Q: What does r2SCAN+rVV10 give for the etch step (*Si)2SiBr2 + HCl(g) → (*Si)SiBr2Cl + *SiH (HCl breaking the Si-Si back bond; once the site has reacted with 1 Br2) on Si(100)-(2×1):Br with one Br per dimer atom (cell area 1.18 nm²) (remark: this method missed its lab check on barriers; a barrierless path may exist; a lower path may exist; includes the strain of a crowded layer; one ligand starts as a bridge to another atom)?
A: The forward barrier from the adsorbed state is 2.10 eV, the transition state energy E$_{TS}$ referenced to the free reactants is 1.88 eV and the reverse barrier height is 1.63 eV.

Task: estimate the rev-vdW-DF2//r2SCAN+rVV10 result for the ligand transfer F* + SiCl(CH3)3 → Cl* + SiF(CH3)3, which hands Cl to a top Si atom (originally bonded to 3 O and 1 F) on F-covered amorphous SiO$_{2}$ (4.1 F atoms/nm²) (1.45 nm² supercell) (remark: r2SCAN+rVV10 missed its lab check on barriers; one patch of a glass that a learned potential made; the surface is metastable, as it has a lower form).
Answer: activation energy E$_{a}$, referenced to the adsorbed state 1.70 eV, apparent activation barrier relative to the separated reactants 1.34 eV, reverse reaction barrier with the products still adsorbed 1.21 eV and E$_{a}$,overall (largest rise from any state to a later one, incl. desorption) 1.70 eV

Q: What does r2SCAN+rVV10 give for the etch step (*N)2(*NH)Si(OH) + H2O(g) → (*N)(*NH)Si(OH)2 + *NH (H2O breaking the Si-N back bond (to *N), with a neighbouring group of the surface as the proton's relay) on β-Si3N4(0001) with 6.0 OH and 6.0 NH per nm² (1.50 nm² cell) (remark: this method missed its lab check on barriers; the saddle may be that of another motion; the surface is metastable, as it has a lower form)?
A: The forward barrier from the adsorbed state is 1.98 eV, the transition state energy E$_{TS}$ referenced to the free reactants is 1.35 eV and the reverse barrier height is 0.69 eV.

Task: estimate the HSE06-D3(BJ)//r2SCAN+rVV10 result for the etch step (*Ge)SiCl3 → *GeCl + SiCl2(g) (SiCl2 leaving) on Ge(111) with a single hydrogen atom chemisorbed on each first-layer germanium atom (cell area 1.25 nm²) (remark: r2SCAN+rVV10 missed its lab check on barriers; the products lie above the transition state; the saddle covers only part of the step).
Answer: forward barrier height ΔE‡ 1.98 eV and effective activation energy E$_{a}$,eff (largest rise from any state to any subsequent state, desorption included) 2.45 eV

Task: estimate the rev-vdW-DF2//r2SCAN+rVV10 result for the reaction AsH2C(CH3)3(g) + CH3* → AsHC(CH3)3* + CH4(g) (exchange with a surface group; the molecule's H atom bonds to the surface group's C atom, and the rest of the molecule stays on the surface) at a surface Ga atom on otherwise clean GaAs(001) c(4×4)α (an adjacent As H-terminated, middle dimer in its block, cell 1.28 nm²) (remark: not checked against measurements).
Answer: E$_{a}$ (relative to the adsorbed state) 1.47 eV, relative energy of the transition state (zero = separated reactants) 0.68 eV and reverse activation barrier measured from the adsorbed final state 1.07 eV

Q: What does HSE06-D3(BJ)//r2SCAN+rVV10 give for the reaction O-H* + (O)2GaMe* → (O)3Ga* + CH4 (later ligand exchange; following O-H* + GaMe3 → O-GaMe2* + CH4 and then O-H* + O-GaMe2* → (O)2GaMe* + CH4; the grafted Ga is bonded to three O of the surface) on hydroxylated HfO$_{2}$(001) of the monoclinic phase, with 7.6 bridging OH groups per nm² (cell area 1.06 nm²) (remark: r2SCAN+rVV10 missed its lab check on barriers; a higher saddle may lie on the way; may be largely strain)?
A: The barrier height ΔE‡ is 2.45 eV and the E(TS) − E(adsorbed products) is 0.89 eV.

Q: What does r2SCAN+rVV10 give for the reaction NH3(g) + CH3* → NH2* + CH4(g) (exchange with a surface group; the molecule's H atom bonds to the surface group's C atom, and the rest of the molecule stays on the surface) at a surface Ga atom on otherwise clean (10$\bar{1}$0)-oriented GaN surface (H on an adjacent N, 1.32 nm² surface cell) (remark: not checked against measurements; a higher saddle may lie on the way; the barrier may be largely the molecule's release from another site; the saddle covers only a later part of the step)?
A: The E$_{a}$ (relative to the adsorbed state) is 1.50 eV and the relative energy of the transition state (zero = separated reactants) is -0.19 eV.

Q: What does rev-vdW-DF2//r2SCAN+rVV10 give for the etch step (*Si)2(*SiH)GeF + HF(g) → (*Si)2GeF2 + *SiH2 (HF breaking the Ge-Si dimer bond) on Si$_{0.5}$Ge$_{0.5}$(100)-(2×1) slab with every dimer atom bonded to a single H (initial bond lengths at one Ge site: Ge–F 1.76 Å, Ge–Si 2.40, 2.41, 2.45 Å, cell area 1.22 nm²) (remark: r2SCAN+rVV10 missed its lab check on barriers; one random arrangement of the alloy)?
A: The activation energy E$_{a}$, referenced to the adsorbed state is 1.53 eV.

Task: estimate the HSE06-D3(BJ)//r2SCAN+rVV10 result for the reaction O-H* + Hf(NEtMe)4 → O-Hf(NEtMe)3* + HNEtMe (first ligand exchange) on chlorine-treated α-Al$_{2}$O$_{3}$(0001) carrying 5.1 terminal Cl/nm² and 5.1 bridging OH/nm² (1.37 nm² supercell) (remark: r2SCAN+rVV10 missed its lab check on barriers; other bonds change too).
Answer: forward barrier from an intermediate state 2.04 eV, relative energy of the transition state (zero = separated reactants) 0.54 eV and E$_{a}$,rev (from an intermediate) 2.95 eV

Q: What does r2SCAN+rVV10 give for the reaction Ga(C2H5)3(g) + H* → Ga(C2H5)2* + C2H6(g) (exchange with a surface group; the molecule's C atom bonds to the surface group's H atom, and the rest of the molecule stays on the surface) at a surface P atom on H-capped In$_{0.5}$Ga$_{0.5}$P(001)-2×2 (every dimer bearing a single H, lateral cell area of 1.28 nm²) (remark: not checked against measurements; one random arrangement of the alloy)?
A: The E$_{a}$ (relative to the adsorbed state) is 0.96 eV, the relative energy of the transition state (zero = separated reactants) is -0.36 eV, the reverse activation barrier measured from the adsorbed final state is 1.23 eV and the E$_{a}$,overall incl. desorption (largest energy increase from any state to a later one) is 0.96 eV.

Q: What does r2SCAN+rVV10 give for the reaction O-TiCl3* + H2O → O-TiCl2(OH)* + HCl (co-reactant's ligand exchange; following O-H* + TiCl4 → O-TiCl3* + HCl; the grafted Ti is bonded to two O and one OH of the surface) on OH-terminated amorphous Ta$_{2}$O$_{5}$ (4.7 OH nm⁻²) (cell area 1.27 nm²) (remark: this method missed its lab check on barriers; a higher saddle may lie on the way; one patch of a glass that a learned potential made; the barrier may be largely the molecule's release from another site)?
A: The forward barrier from the adsorbed state is 1.02 eV, the transition state energy E$_{TS}$ referenced to the non-interacting reactants is 0.06 eV, the E$_{a}$,rev from an intermediate is 0.56 eV and the overall ΔE‡ including the desorption step (greatest rise from any state to any that follows it) is 1.19 eV.

Q: What does rev-vdW-DF2//r2SCAN+rVV10 give for the etch step *Ni + *Br → NiBr(g) (the Ni is an adatom, and takes Br from the terrace) on Br-covered Ni(111) (1.2 Br atoms per nm² on the terrace) (0.83 nm² supercell) (remark: not checked against measurements)?
A: The E$_{act}$ is 0.17 eV and the reverse reaction barrier with the products still adsorbed is 0.24 eV.